triclinic BeAlGaTe3Se (P1)
functional: r²SCAN
calculated band gap: 1.36 eV